Simulation summary

[DFT-r2SCAN] hexagonal CaMg3 (P63/mmc): bare conduction-electron plasma energy Ep = 5.04 eV, minimum principal-axis bare plasma energy ħω_p,min = 4.58 eV, lowest plasmon frequency = 10.26 eV, −ε′/ε″ (633 nm) = 2.1, absorptance averaged over the solar spectrum in the opaque limit = 17 %, luminous transmittance of a 10 nm thick film = 40 %
[DFT-r2SCAN] orthorhombic La3Pd5Si (Imma): bare conduction-electron plasma energy Ep = 2.29 eV, minimum principal-axis bare plasma energy ħω_p,min = 2.05 eV, lowest plasmon frequency = 10.78 eV, absorptance averaged over the solar spectrum in the opaque limit = 46 %, luminous transmittance of a 10 nm thick film = 27 %, width of the hyperbolic frequency range = 0.00 eV
[DFT-r2SCAN] rhombohedral SrIr2PdGa4 (R-3m): bare conduction-electron plasma energy Ep = 4.66 eV, minimum principal-axis bare plasma energy ħω_p,min = 1.97 eV, lowest plasmon frequency = 14.53 eV, −ε′/ε″ (633 nm) = 0.48, absorptance averaged over the solar spectrum in the opaque limit = 41 %, luminous transmittance of a 10 nm thick film = 32 %
[DFT-r2SCAN] YIr2Si (I41/amd): bare conduction-electron plasma energy Ep = 2.52 eV, minimum principal-axis bare plasma energy ħω_p,min = 2.21 eV, lowest plasmon frequency = 18.63 eV, absorptance averaged over the solar spectrum in the opaque limit = 45 %, luminous transmittance of a 10 nm thick film = 21 %, width of the hyperbolic frequency range = 0.00 eV
[DFT-r2SCAN] tetragonal LaPd4Si2 (P42/mnm): bare conduction-electron plasma energy Ep = 3.56 eV, minimum principal-axis bare plasma energy ħω_p,min = 3.08 eV, lowest plasmon frequency = 14.08 eV, −ε′/ε″ (633 nm) = 0.22, absorptance averaged over the solar spectrum in the opaque limit = 40 %, luminous transmittance of a 10 nm thick film = 29 %
[DFT-r2SCAN] tetragonal SrPd3P (P4/nmm): bare conduction-electron plasma energy Ep = 3.26 eV, minimum principal-axis bare plasma energy ħω_p,min = 3.20 eV, lowest plasmon frequency = 12.45 eV, absorptance averaged over the solar spectrum in the opaque limit = 49 %, luminous transmittance of a 10 nm thick film = 29 %, width of the hyperbolic frequency range = 0.00 eV
[DFT-r2SCAN] tetragonal CaAuAl3 (I4mm): bare conduction-electron plasma energy Ep = 5.58 eV, lowest plasmon frequency = 12.55 eV, −ε′/ε″ (633 nm) = 0.03, absorptance averaged over the solar spectrum in the opaque limit = 39 %, luminous transmittance of a 10 nm thick film = 20 %, width of the hyperbolic frequency range = 0.00 eV
[DFT-r2SCAN] Sc6SbP2S3 (C2/m): bare conduction-electron plasma energy Ep = 3.65 eV, minimum principal-axis bare plasma energy ħω_p,min = 2.80 eV, lowest plasmon frequency = 18.21 eV, absorptance averaged over the solar spectrum in the opaque limit = 57 %, luminous transmittance of a 10 nm thick film = 49 %, width of the hyperbolic frequency range = 0.00 eV
[DFT-r2SCAN] hexagonal ScTa2B6 (P6/mmm): bare conduction-electron plasma energy Ep = 6.51 eV, minimum principal-axis bare plasma energy ħω_p,min = 6.42 eV, lowest plasmon frequency = 22.81 eV, −ε′/ε″ (633 nm) = 0.07, absorptance averaged over the solar spectrum in the opaque limit = 38 %, luminous transmittance of a 10 nm thick film = 27 %
[DFT-r2SCAN] tetragonal Nb2Rh2In (P4/mbm): bare conduction-electron plasma energy Ep = 3.77 eV, minimum principal-axis bare plasma energy ħω_p,min = 3.65 eV, lowest plasmon frequency = 13.03 eV, absorptance averaged over the solar spectrum in the opaque limit = 41 %, luminous transmittance of a 10 nm thick film = 15 %, width of the hyperbolic frequency range = 0.00 eV
[DFT-r2SCAN] ZrTi2Ga5 (I4/mmm): bare conduction-electron plasma energy Ep = 4.06 eV, minimum principal-axis bare plasma energy ħω_p,min = 3.16 eV, lowest plasmon frequency = 15.64 eV, absorptance averaged over the solar spectrum in the opaque limit = 45 %, luminous transmittance of a 10 nm thick film = 19 %, width of the hyperbolic frequency range = 0.00 eV
[DFT-r2SCAN] Pd4Pt5Zn (P4/mmm): bare conduction-electron plasma energy Ep = 6.22 eV, minimum principal-axis bare plasma energy ħω_p,min = 4.77 eV, −ε′/ε″ (633 nm) = 0.89, absorptance averaged over the solar spectrum in the opaque limit = 23 %, luminous transmittance of a 10 nm thick film = 20 %, width of the hyperbolic frequency range = 0.00 eV